First-principles data

[HSE06 hybrid DFT] La2YCu3O6 (C2/m), +3% biaxial strain in the (001) plane: computed bandgap = 3.83 eV
[HSE06 hybrid DFT] LaCoSb (I4_1md) (remark: doubtful: it relaxed to a cell whose proportions differ from the given one's by over 8%): single-crystal elastic constant C33 = 163.5 GPa, single-crystal elastic constant C44 = 34.34 GPa, ν_VRH = 0.319, speed of sound (longitudinal, polycrystalline) = 4.284 km/s, polycrystalline transverse sound velocity = 2.208 km/s, Debye temperature from elastic constants = 257.9 K
[PET-OMAD-S+D3(BJ) (machine-learned potential)] LiYBr4 (P2/m): bulk modulus B_0 = 20 GPa
[GFN1-xTB (tight binding)] TaW3Se8 (Imm2), +1% uniaxial strain along [100]: average DOS within approximately ±0.4 eV of the Fermi level = 0.348 states/eV per atom, E_strain = 0.955 meV atom⁻¹, tension-positive uniaxial stress = 1.609 GPa
[DFT-LDA] tetragonal perovskite potassium niobate, +3.6% shear strain between [110] and [001]: computed smallest direct gap = 2.327 eV
[HSE06 hybrid DFT] Hg8Te3Se5 (Cm): average electron effective mass = 0.08 mₑ
[r2SCAN+D3(BJ)] LuRbO2 (R-3m): computed bandgap = 1.07 eV
[r2SCAN meta-GGA] Cs4SnO4 (C2/m): mean distance between the tin site and the 4 closest atoms = 2.018 Å